Computed values

Q: What does DFT (LDA) give for GeSi2N4 in Cc (+1% uniaxial strain along [010])?
A: The calculated smallest direct gap is 3.227 eV.

Q: What does DFT (LDA) give for ZnSiAs2 in I-42d (on the lattice of CdSiAs2) (remark: without LO-TO splitting)?
A: The highest zone-center phonon is 355 cm⁻¹.